zinc-blende aluminum arsenide, interstitial P atom (Pᵢ), under the most favourable growth conditions for the dopant, Δμ_P = -0.24 eV relative to the elemental phase by r2SCAN with HSE06 band edges (remark: a lower state may be missing; the guest may have taken a host atom's site; not checked against measurements) → formation energy with Fermi level at valence band top (charge +1) 2.63 eV
bixbyite indium oxide (space group Ia3̄, #206), Al substituting for In (Al_In), Wyckoff 8a site with 6 O neighbours, mean distance 2.18 Å, under the most favourable growth conditions, Δμ_Al = -3.66 eV and Δμ_In = -0.02 eV relative to the elemental phases by r2SCAN with HSE06 band edges + a polaron self-interaction correction (remark: not checked against measurements) → formation energy with Fermi level at valence band top (charge +1) 0.27 eV